DFT results

| Compound | Space group | Case | Functional | Remark | Result |
|---|---|---|---|---|---|
| amorphous La2O3 on amorphous HfO2 | - | Hf atom (bonded to 7 O at 2.03 to 2.25 Å; 2.1 Å into the amorphous HfO2 from the interface) in a stack | HSE | one small model of the interface | IAO partial charge on Hf in the ground state 1.56 e |
| Ru(0001) (clean surface) | - | reaction [C6H6N]* + Ru(PhEt)(Et-chd) → [C6H6N]Ru(PhEt)* + Et-chd (Ru(PhEt)(Et-chd) = (1-ethyl-1,4-cyclohexadiene)(ethylbenzene)ruthenium) at a full inhibitor layer of aniline (bound by aniline → C6H6N* + ½ H2; 1.9 per nm²), less one molecule per cell,, 10 Pa gas pressure, 1.57 nm² cell | transition-state theory on optB88-vdW//r2SCAN+rVV10 | not checked against measurements; from a constrained structure, not a true saddle; with estimated vibrations | decadic logarithm of the rate coefficient in s⁻¹ for reaction out of the adsorbed state at 250 °C -16.8 |
| ordered Hf$_{0.5}$Zr$_{0.5}$O$_2$ | P$\bar{1}$ | Ge$_{Zr}$ defect, ordered phase of the alloy | DD-RSH-CAM | - | lower limit of the stable charge states -2 e |
| a-In$_2$O$_3$ | - | O atom (neighbours In at 2.04 Å (which has 5 O), In at 2.07 Å (5 O), In at 2.16 Å (5 O); 2.89 Å from the defect) at an O vacancy (charge 0; the missing O was bonded to 4 In; nearest metals In at 1.6 Å, In at 2.1 Å, In at 2.1 Å and In at 2.7 Å), broadened by 1 eV, energy scale aligned to the experimental peak of ZnO | r2SCAN with half a core hole | such values missed their lab check; a learned potential made the glass; it may ionize in a larger cell | photon energy at which the O K-edge absorption cross section first reaches 0.25 Mb 530.95 eV; centre of gravity of the oxygen K-edge X-ray absorption spectrum over 528–548 eV 538.23 eV; X-ray absorption peak energy E$_p$ (O K edge, 1st of 3 peaks) 533.0 eV; energy of the 2nd of 3 peaks in the O K-edge XANES 537.0 eV; O K-edge absorption peak energy (3rd of 3 peaks) 543.7 eV |
| CH$_3$CH(CH$_3$)NCHCHNC(CH$_2$)CH$_3$* → CH$_3$CH(CH$_3$)NCHCHNC(CH)CH$_3$* + H* on Al/Ni-terminated NiAl(110) | - | - | rev-vdW-DF2 | this method missed its lab check | E$_{TS}$ − E$_{IS}$, with the adsorbed reactant as initial state 0.55 eV; E$_{TS}$ relative to the gas-phase reactant -1.98 eV |
| SiO2 on Si3N4 (model 2) | - | Si dangling bond (backed by three N) (charge -1; 2.3 Å into the amorphous Si3N4 from the interface; nearest its centre are Si at 0.0 Å, N at 1.9 Å and N at 1.9 Å) in a stack | PBEsol on HSE06 geometries | atoms' shifts narrowly missed their lab check; one small model of the interface | defect-induced ΔE$_B$(N 1s) (initial state, one atom 4.0 Å from the defect center, higher of 2 distinct values there) -0.45 eV |
| the reaction Mo(N(CH3)2)4* → Mo(N(CH3)2)3* + N(CH3)2* on Mo(110) | - | - | RPBE//rev-vdW-DF2 | the top lies below the separated reactants or products | E$_{TS}$ − E$_{IS}$, with the adsorbed reactant as initial state -0.04 eV; E$_{TS}$ relative to the gas-phase reactant -0.52 eV |
| insertion MoOCl$_3$(g) + SiH$_2$(g) → MoO(SiH$_2$Cl)Cl$_2$(g) | - | - | transition-state theory with Eckart tunneling on ωB97M-V//ωB97X-D3(BJ) | this method missed its lab check on rates; in ωB97M-V at 300 °C it's limited by collisions, so only an upper bound; overstated, as the saddle lies below the reactants; may be far slower at low pressure | high-pressure-limit log₁₀(reaction efficiency per collision) at 100 °C 0.0; high-pressure-limit log₁₀(reaction efficiency per collision) at 200 °C 0.0; high-pressure-limit log₁₀(reaction efficiency per collision) at 300 °C 0.0; high-pressure-limit log₁₀(reaction efficiency per collision) at 400 °C 0.0 |
| gaseous GaCl2(NHtBu)⁻ | - | doublet, anion of: (tert-butylamido)dichlorogallium | ωB97X-D3(BJ) | - | ZPE correction 3.807 eV |
| monoclinic P21/c Hf$_{0.5}$Zr$_{0.5}$O$_2$ doped with 25% Ti on the cation sites | - | fully relaxed, single Hf$_{12}$Zr$_{12}$Ti$_8$O$_{64}$ SQS | GGA-PBEsol | - | average low-frequency dielectric constant at constant strain 23.4; ε$_{min}$^S (static, smallest principal value) 17.9; intermediate principal value of the clamped static dielectric tensor 24.1; highest principal static k value at fixed strain 28.1 |
| S substituting for Si at the coincidence interface of B20 CoSi(001) with Ta-terminated WC-type TaN(0001) | - | substituting on the most compressed Si site, one solute atom per 1.54 nm², matched at 8:21 surface cells, rotated by 0°, TaN strained by -0.5% and -1.5% | r²SCAN | not checked against measurements; an idealized interface, with no sites tried inside the TaN; the host has moments that may be an artifact; the interface was relaxed in a higher electronic state | energy of the segregated solute minus that of the solute on a substitutional site in bulk CoSi -0.57 eV |
| H at the Σ5 (210)[001] symmetric tilt grain boundary of Ir (fcc) | - | interstitial solute, areal density 6.05 nm⁻² | PBEsol + Landauer transport | the same calculation in r2SCAN missed its lab check on pure metals' clean boundaries | change in specific resistance relative to the clean grain boundary -0.020 fΩ m²; specific resistance 0.431 fΩ m²; mean electron reflection probability 47.1 %; specific Landauer conductance (per unit area) 1.093 ×10¹⁵ S/m² |